First-principles data

LDA+U predicts that a (11-20) slab of Ba1 Mn1 O6 W1 (#149) (7.6 Å film) has a largest spin moment on one atom of 2.820 μB.